Task: estimate the HSE06 result for the Si-W pair (SiHf–WHf) in monoclinic HfO₂ (space group P2₁/c) (charge 0, spin 1, about C1 symmetry, nucleus: Hf with 7 O at 2.03 to 2.30 Å, 3.32 Å from the atom with the most spin) (remark: hardly checked against measurements for such a metal; the isotropic part lacks core polarization).
Answer: ¹⁷⁷Hf principal hyperfine coupling constant (smallest in magnitude) 9.31 MHz, ¹⁷⁷Hf principal hyperfine coupling constant (middle by magnitude) 9.71 MHz and ¹⁷⁷Hf A-tensor eigenvalue of largest magnitude 10.5 MHz

Task: estimate the HSE06 result for the Ti-vacancy pair (TiHf–VSi) in zircon-type HfSiO₄ (charge -3, spin 1/2, about Cs symmetry, nucleus: Hf with 8 O at 2.05 to 2.27 Å, 2.05 Å from the atom with the most spin) (remark: the isotropic part lacks core polarization).
Answer: ¹⁷⁷Hf principal hyperfine coupling constant (smallest in magnitude) -4.74 MHz, ¹⁷⁷Hf principal hyperfine coupling constant (middle by magnitude) -12.1 MHz and ¹⁷⁷Hf A-tensor eigenvalue of largest magnitude -12.4 MHz

Q: What does HSE06 give for W on Hf's site next to interstitial O in HfZrO4 (space group Pc) (polar orthorhombic phase, Hf and Zr in alternate (001) planes, charge -2, spin 1, about C1 symmetry, nucleus: Hf with 7 O at 2.04 to 2.25 Å, 3.59 Å from the atom with the most spin) (remark: hardly checked against measurements for such a metal; the isotropic part lacks core polarization)?
A: The ¹⁷⁷Hf principal hyperfine coupling constant (smallest in magnitude) is 6.22 MHz, the ¹⁷⁷Hf principal hyperfine coupling constant (middle by magnitude) is 6.47 MHz and the ¹⁷⁷Hf A-tensor eigenvalue of largest magnitude is 7.49 MHz.

Q: What does HSE06 give for the Hf-vacancy pair (HfGe–VO) in α-quartz GeO₂ (charge +1, spin 1/2, about C1 symmetry, nucleus: Hf with 5 O at 1.88 to 2.40 Å, part of the defect, 4.49 Å from the atom with the most spin) (remark: this charge is never the stable one; the isotropic part lacks core polarization)?
A: The ¹⁷⁷Hf principal hyperfine coupling constant (smallest in magnitude) is 0.09 MHz, the ¹⁷⁷Hf principal hyperfine coupling constant (middle by magnitude) is 0.09 MHz and the ¹⁷⁷Hf A-tensor eigenvalue of largest magnitude is 0.14 MHz.